ScInN2 (P-4m2), neutral F interstitial, 32-atom cell, from the pure elements | SevenNet-0 (machine-learned potential) | energy of formation: -1.68 eV
VW2Si6 (C222), neutral C interstitial, 36-atom cell, from the pure elements | r2SCAN | energy of formation: 4.46 eV
(101) L10 VIr surface, slab thickness = 4.4 Å | HSE06 | calculated energy band gap: 0.00 eV
H-phase Ti2AlC, hafnium on the titanium site, 1/16 substitution | r2SCAN | a-axis length: 3.069 Å | cell parameter along the c axis: 13.76 Å | mean dopant–neighbour distance over the 3 closest atoms: 2.203 Å | relative change in mean atomic volume: 1.303 %
(11-20) Mg2BiN surface (R-3m), slab thickness = 8.2 Å | r2SCAN | WF: 4.35 eV
YTiO3 (R3c) | MACE-MPA-0 (machine-learned potential) | shear sound speed (polycrystalline): 3.137 km/s | elastic Debye temperature θD: 457.1 K
Pt4SSe5Te2 (P1), neutral Pt vacancy (site 1 of 4), 24-atom cell | r2SCAN | electronic DOS in a window of about ±0.4 eV centered on the Fermi energy: 0.278 states/eV per atom
BaZn2Ga6 (P4/mmm), aluminum on the gallium site (10-fold site), 1/24 substitution | LDA (remark: doubtful) | electronic DOS in a window of about ±0.4 eV centered on the Fermi energy: 0.338 states/eV per atom
delafossite PtCoO2, tellurium on the platinum site, 1/7 substitution | PBEsol | electronic DOS in a window of about ±0.4 eV centered on the Fermi energy: 0.385 states/eV per atom
indium monoantimonide (P3m1), tellurium on the antimony site, 1/18 substitution | HSE06 | calculated max. energy gap near EF: 0.219 eV | calculated energy gap between occupied and unoccupied states: 0.000 eV [experimental value: undoped InSb (sphalerite, F-43m): band gap = 0.18 eV (at Γ)]
Ta3NbPt12 (Fmm2) | PET-OMat-S (machine-learned potential) | shear sound speed (polycrystalline): 2.221 km/s | elastic Debye temperature θD: 295.0 K
Ti4Co4Cu4Ga2AlIn (I-42m) | r2SCAN | atomic volume: 13.1 A^3/atom
NbW2S3Te3 (Cm), neutral W vacancy (10-fold site), 27-atom cell | r2SCAN | electronic DOS in a window of about ±0.4 eV centered on the Fermi energy: 0.404 states/eV per atom
antiperovskite Ti3InN, zirconium on the titanium site, dopant: Zr, 8.33% | r2SCAN | relative change in mean atomic volume: 2.509 %
Mn4GeS8, (001)-oriented film, roughly 14 angstroms thick, using the ordered phase's crystallographic axes | PBEsol | a-axis length: 6.573 Å | average nearest-neighbor distance ⟨dNN⟩: 2.212 Å | thickness t measured between outermost atomic centres: 11.93 Å
(010) dibarium silicide surface (Pnma), slab thickness = 5.3 Å | r2SCAN+SOC (remark: doubtful: it includes the strain energy of another functional's geometry) | E_surf: 0.35 J/m2